When a two-dimensional (2D) nanosheet of GeBiSbTe2Se2 is calculated with HSE06@PBE, the EA is 4.49 eV.

When BaHfN2(11-20) surface (#160) (9.1 Å thick) is calculated with PBEsol, the EA is 2.50 eV.

When the (0001) surface of CaMg2Sb2 (P-3m1) (7.5 Å film) is calculated with HSE06@PBE, the EA is 2.05 eV.

When the (001) face of thenardite (sodium sulfate) (#70) (12.5 Å thick) is calculated with HSE06@PBE, the EA is 1.91 eV.

We ran PBEsol on a (11-20) slab of NaYF4 (sodium yttrium fluoride) (around 8 Å thick, {110} surface in the parent cubic setting) and found that its EA is 1.22 eV.

We ran r²SCAN on In2AlGaP4(010) surface (#8) (6.1 Å thick) and found that its EA is 4.73 eV.

We ran HSEsol on AlBN2(11-20) surface (#156) (8.6 Å thick) and found that its EA is 2.06 eV.

We ran PBEsol on cubic gallium phosphide(110) surface (5.8 Å thick) and found that its EA is 5.09 eV. In experiments on it, the electron affinity is 3.45 eV (single crystal, (110) face, cleaved surface, approximate preliminary value, photoemission).

When a two-dimensional (2D) nanosheet of ScGeSbTe4 (#160) (1 monolayer) is calculated with r2SCAN+rVV10 (remark: doubtful), the EA is 4.55 eV.

We ran SCAN on Na3As-type sodium antimonide(0001) surface (19.1 Å thick) and found that its EA is 1.95 eV. In experiments on Na3Sb (hexagonal, P63/mmc), the electron affinity is 2.5 eV (n-type).

We ran HSE06@PBE on rutile germanium dioxide(100) surface (11.1 Å thick) and found that its EA is 6.07 eV.

When the (11-20) surface of ScCu2GaO4 (P-3m1) (4.6 Å film) is calculated with HSE06, the EA is 2.80 eV.